Calculated properties

polar orthorhombic HfO2 [Pca21], complex formed by a zirconium dopant on a hafnium site and a vacant hafnium site (Zr_Hf–Va_Hf) by hybrid DFT (HSE06) (remark: Zr_Hf–v_Hf can rearrange into a lower defect) -> metastable (2−/3−) CTL above the VBM 2.16 eV, metastable (2−/3−) CTL below the CBM 3.92 eV